PBEsol gives BeHg5Se4Te2 (P3m1, #156) a bulk modulus of 49 GPa.
PBEsol predicts that YTaC2 (R-3m, #166) has a bulk modulus of 225 GPa.
PET-OMat-S (machine-learned potential) gives MoFeCoPb (F-43m, #216) a bulk modulus of 146 GPa.
SevenNet-l3i5 (machine-learned potential) predicts that ordered Cs2Mo0.5W0.5O2S2 (C2, #5) has a bulk modulus of 10 GPa.
PBEsol predicts that CuHg2GaSe4 (I-4, #82) has a bulk modulus of 60 GPa.
MACE-MPA-0 (machine-learned potential) predicts that Hf2ZrAl (P4/mmm, #123) has a bulk modulus of 126 GPa.
SevenNet-0 (machine-learned potential) predicts that W2TaB2 (P4/mbm, #127) has a bulk modulus of 298 GPa.
PET-OMAD-S (machine-learned potential) gives HfTaTi2N4 (Cmmm) a bulk modulus of 281 GPa.
PBEsol predicts that YMo2Al4 (I4/mmm, #139) has a bulk modulus of 140 GPa.
PBEsol predicts that NbRhCoNi3 (R3m) (remark: not the ground state) has a bulk modulus of 241 GPa.
PBEsol gives Cs2LiAgThO4 (Cm, #8) a bulk modulus of 48 GPa.
PBEsol gives SrGeNb2O8 (C2/m) a bulk modulus of 50 GPa.